Relaxed structures from a DFT study of the aqueous oxidation of the Si-H bond of SiH(SiH3)2-H (a cluster model of silicon) by H2O2; 1 further explicit water

They can include metastable forms and fragments. Learned potentials proposed many of the starting structures.

The reactants' complex (12 H, 3 O and 3 Si atoms, singlet), relaxed in B3LYP-D4 in a continuum of water:
18
pbc="F F F"
Si 0.165 -0.887 2.446
Si 1.533 -0.2 0.667
Si 0.984 1.982 -0.003
H 1.375 -1.155 -0.465
O -0.471 0.149 -2.61
O -0.152 -1.218 -2.932
O -2.521 -0.132 -0.88
H -1.258 -0.889 2.008
H 0.3 0.05 3.592
H 0.515 -2.256 2.907
H 2.961 -0.243 1.09
H -0.48 2.122 -0.202
H 1.685 2.36 -1.258
H 1.399 2.93 1.067
H -1.224 0.046 -1.966
H 0.564 -1.426 -2.302
H -3.144 -0.819 -1.163
H -2.231 -0.413 0.003

The products' complex (12 H, 3 O and 3 Si atoms, singlet), relaxed in B3LYP-D4 in a continuum of water:
18
pbc="F F F"
Si 1.714 -1.347 -0.768
Si -0.547 -0.918 -1.277
Si -1.887 -1.32 0.619
H 0.578 3.219 -0.706
O -0.777 0.607 -1.893
O -0.146 2.693 -0.334
O 0.752 1.654 2.051
H 1.872 -2.756 -0.314
H 2.589 -1.134 -1.953
H 2.196 -0.456 0.323
H -0.968 -1.855 -2.354
H -1.711 -2.726 1.079
H -1.509 -0.418 1.741
H -3.329 -1.102 0.321
H -0.53 1.386 -1.321
H 0.202 2.345 0.524
H 1.462 1.022 1.854
H 0.036 1.104 2.408

An intermediate (12 H, 3 O and 3 Si atoms, singlet), relaxed in B3LYP-D4 in a continuum of water:
18
pbc="F F F"
Si 2.004 -0.277 -0.425
Si 0.635 0.213 1.415
Si -0.851 -1.452 2.138
H 0.52 1.616 1.924
O -1.373 0.215 -0.803
O -0.813 1.101 0.228
O -0.914 1.296 -2.957
H 1.381 -0.16 -1.774
H 2.531 -1.668 -0.305
H 3.194 0.624 -0.429
H 1.73 -0.232 2.421
H -1.228 -1.217 3.563
H -2.125 -1.577 1.376
H -0.18 -2.784 2.095
H -1.192 0.709 -1.761
H -2.336 0.196 -0.636
H -1.004 2.263 -2.9
H 0.022 1.135 -3.17
